Simulation summary

Task: estimate the DFT-r2SCAN result for the recoil ejection of O from the surface of reconstructed bare monoclinic ZrO₂(001) (1.07 nm² slab at 0 K, O launched along the outward normal from 1.62 Å below the top atom, 3 bonds to substrate Zr).
Answer: mean O–Zr anchoring bond length, pre-kick 2.13 Å, net Bader charge of the kicked oxygen atom prior to recoil -1.33 e and avg. Bader charge (bonded Zr neighbors, pre-kick) 2.60 e

Q: What does binary-encounter-Bethe (BEB) theory on G0W0 levels//ωB97X-D3(BJ) give for gaseous Co(tBu-dad) (name: (1,4-di-tert-butyl-1,4-diazabutadiene)cobalt) (remark: not checked against measurements; a ground state's spin is unsure)?
A: The kiz (Maxwellian, Te = 2 eV) is 2.5e-15 m³/s, the kiz (Maxwellian, Te = 3 eV) is 1.3e-14 m³/s, the kiz (Maxwellian, Te = 5 eV) is 6.3e-14 m³/s and the kiz (Maxwellian, Te = 10 eV) is 2.9e-13 m³/s.

Task: estimate the DFT-HSE06 result for an O-site vacancy next to a N dopant on an O site in rhombohedral perovskite lanthanum aluminum oxide (lowest-energy structure taken separately for each charge) (remark: rough, as the host's stress is far from linear; not checked against measurements).
Answer: relaxation volume at charge +1, Fermi level at the top of the valence band 1.4 Å³, trace of the relaxation volume tensor for q = +1, EF at the CBM 0.0 Å³, change in formation energy per unit tensile biaxial strain in the (001) plane for charge state +1 with the Fermi level at the valence band maximum 2 meV/%, minimum ∂E_form/∂ε over orientations, uniaxial tension along [100] with lateral relaxation, charge state +1, Fermi level at Ev -61 meV/% and max ∂E_form/∂ε for [100] uniaxial stress, tension positive, maximum taken over orientations, charge state q = +1, εF = VBM 34 meV/%

Q: What does DD-PBE0 on HSE06 geometries give for a Cd dopant on a Ga site next to a Cd dopant on a Ga site in wurtzite gallium(III) nitride [P6₃mc] (charge state -1, total spin 1/2, point group approx. Cs)?
A: The integrated spin density summed over all Cd sites is 0.06 electrons, the integrated spin density summed over all Ga sites is -0.01 electrons and the integrated spin density summed over all N sites is 0.95 electrons.

Q: What does HISS give for C_O with added F near the a-SiO₂/a-InGaZnO₄ interface (z = 5.4 Å into amorphous InGaZnO₄, with z = 0 at interface 1) (remark: one site in one model; the glass itself may hold the carrier; includes a wider rearrangement of the stack; an unsure charge correction; the same calculation in HSE06 missed its lab check)?
A: The trap energy ET − EV for the +5/+3 transition, with respect to the a-InGaZnO₄ valence band is 3.35 eV.

Q: What does RPBE//r2SCAN+rVV10 give for the etch step (*O)3Si(NH2) + HCl(g) → (*O)3SiCl + NH3(g) (HCl replacing NH2) on α-cristobalite SiO2(101) with 4.9 NH2 per nm² (1.63 nm² cell) (remark: r2SCAN+rVV10 missed its lab check on barriers; a higher saddle may lie on the way; a lower path may exist; the saddle covers only a later part of the step; the saddle covers only part of the step; the surface is metastable, as it has a lower form)?
A: The activation energy of the reverse reaction starting from the adsorbed products is 1.23 eV.

Q: What does HSE06 ΔSCF on r2SCAN+rVV10 geometries give for a C atom (in C5H7O2; bonded to O and 2 C; one of 2 alike) of reacted acetylacetone (enol) (split into C5H7O2 (on In) and H (on O)) on OH-terminated bixbyite In₂O₃(111) with a bridging OH density of 3.4 nm⁻² (θ = 0.56 nm⁻²) (remark: not checked against measurements; other products may be lower; less sure, as electrons probably drifted into a level that the hole pulls down)?
A: The C 1s binding energy shift referenced to the C bonded to O and 2 C in gas-phase Hacac, C-O bond length 1.25 Å, C-C bond lengths 1.43 to 1.50 Å is -1.45 eV.

Q: What does ωB97M-V//r2SCAN+rVV10 give for the reaction NH2* → NH2(g) (desorption of a radical) at a surface C atom on otherwise H-passivated C(111) diamond surface (next to an H-covered C atom, in-plane cell area 0.88 nm²) (remark: not checked against measurements)?
A: The energy of desorption is 4.03 eV.

Task: estimate the G0W0@ωB97X-D3(BJ)//ωB97X-D3(BJ) result for gaseous Pt(vtms)(CO)2 (name: dicarbonyl(vinyltrimethylsilane)platinum) (remark: not checked against measurements).
Answer: negative of the energy of occupied level 1 relative to vacuum, counted from the highest, degenerate levels grouped 8.8 eV, negative of the energy of occupied level 2 relative to vacuum, counted from the highest, degenerate levels grouped 9.2 eV, negative of the energy of occupied level 3 relative to vacuum, counted from the highest, degenerate levels grouped 9.5 eV, negative of the energy of occupied level 4 relative to vacuum, counted from the highest, degenerate levels grouped 9.8 eV, negative of the energy of occupied level 5 relative to vacuum, counted from the highest, degenerate levels grouped 10.1 eV and negative of the energy of occupied level 6 relative to vacuum, counted from the highest, degenerate levels grouped 10.7 eV

Q: What does BEEF-vdW on rescaled rev-vdW-DF2 geometries give for atomic P on the Si-terminated ZrSi2(021) surface (axes c < a < b, 1.6 P atoms/nm², most stable site) (remark: the same calculation in rev-vdW-DF2 missed its lab check on pure metals)?
A: The adsorption energy of P relative to gas-phase PH₃ − 3/2 H₂ (negative = exothermic) is -1.40 eV.

Q: What does r2SCAN ΔSCF on r2SCAN+rVV10 geometries give for a Ru atom (bonded to 7 C, and to 3 Ge of the surface) of intact adsorbed Ru(EtCp)2 on pristine p(2×2)-reconstructed Ge(100) with buckled dimers (θ = 0.78 nm⁻²) (remark: its lab check passed, but had no case like this; partly dissociated, with a bond stretched by over 18%; its calibration, in a metal, may not carry over; less sure for a transition metal in a compound)?
A: The Ru 3d5/2 binding energy (referenced to the vacuum level of the adsorbate-free surface, calibrated to one measured line) is 285.25 eV.

Task: estimate the rev-vdW-DF2 result for CH₃O on Ru(101̄5) with 1.2 dmpd nm⁻² preadsorbed (1.69 nm² cell, dmpd: 2,4-dimethylpentadienyl) (remark: this method missed its lab check on clean surfaces; the clean surface's cell may differ in width).
Answer: coverage-induced change in adsorption energy from the clean surface (positive if weaker) 0.13 eV